DFT (r2SCAN) predicts that NaSn2Sr (Cmcm) has a shortest Sn–Sn bond length of 2.86 Å, a distance between the nearest sodium and tin atoms of 3.33 Å and a distance between the nearest strontium and tin atoms of 3.44 Å.

DFT (r2SCAN) predicts that CrFe3 (Immm) has a shortest Fe–Fe bond length of 2.47 Å and a distance between the nearest chromium and iron atoms of 2.48 Å.

DFT (r2SCAN) predicts that CoLa2Y3 (P-1) has a distance between the nearest yttrium and cobalt atoms of 2.57 Å, a distance between the nearest lanthanum and cobalt atoms of 2.92 Å and a distance between the nearest lanthanum and yttrium atoms of 3.41 Å.

DFT (r2SCAN) gives CoGa2Ti6 (P-62m) a distance between the nearest titanium and cobalt atoms of 2.40 Å and a distance between the nearest titanium and gallium atoms of 2.72 Å.

DFT (r2SCAN) predicts that FeGeO (Amm2) has a distance between the nearest iron and oxygen atoms of 1.92 Å, a distance between the nearest germanium and oxygen atoms of 2.15 Å and a distance between the nearest iron and germanium atoms of 2.62 Å.

r²SCAN+rVV10 predicts that KLaTiS4 (P21/m) has a distance between the nearest titanium and sulfur atoms of 2.24 Å, a distance between the nearest lanthanum and sulfur atoms of 2.90 Å and a distance between the nearest potassium and sulfur atoms of 3.19 Å.

DFT (r2SCAN) gives H5K2Mn (P4/mmm) a distance between the nearest manganese and hydrogen atoms of 1.69 Å and a distance between the nearest potassium and hydrogen atoms of 2.84 Å.

DFT (r2SCAN) predicts that AgGaSr (Pnma) has a distance between the nearest silver and gallium atoms of 2.76 Å and a distance between the nearest strontium and silver atoms of 3.25 Å.

DFT (r2SCAN) predicts that AuCa4Pt (C2/c) has a distance between the nearest calcium and platinum atoms of 2.93 Å and a distance between the nearest calcium and gold atoms of 3.04 Å.

DFT (r2SCAN) gives Mn3NbTi2 (P4/mmm) a distance between the nearest titanium and manganese atoms of 2.58 Å and a distance between the nearest niobium and manganese atoms of 2.63 Å.

DFT (r2SCAN) gives Al3FeSc3Si2 (P-62m) a distance between the nearest iron and aluminum atoms of 2.53 Å, a distance between the nearest aluminum and silicon atoms of 2.58 Å and a distance between the nearest scandium and iron atoms of 2.73 Å.

DFT (r2SCAN) predicts that AuLa2NRu (P4/mmm) has a distance between the nearest ruthenium and nitrogen atoms of 1.92 Å, a distance between the nearest lanthanum and nitrogen atoms of 2.64 Å and a distance between the nearest lanthanum and gold atoms of 3.26 Å.

DFT (r2SCAN) predicts that FrIF6 (R-3) has a distance between the nearest iodine and fluorine atoms of 2.00 Å and a distance between the nearest francium and fluorine atoms of 3.20 Å.

r²SCAN+U+rVV10 predicts that FeI5LiNa (C2/c) has a distance between the nearest iron and iodine atoms of 2.55 Å, a distance between the nearest lithium and iodine atoms of 2.73 Å and a distance between the nearest sodium and iodine atoms of 3.07 Å.

r²SCAN+rVV10 gives HgSb2 (P-3m1) a shortest Sb–Sb bond length of 2.94 Å and a distance between the nearest mercury and antimony atoms of 3.12 Å.

DFT (r2SCAN) gives Ba6Ga2O (P21/c) a distance between the nearest barium and oxygen atoms of 2.75 Å and a distance between the nearest barium and gallium atoms of 3.33 Å.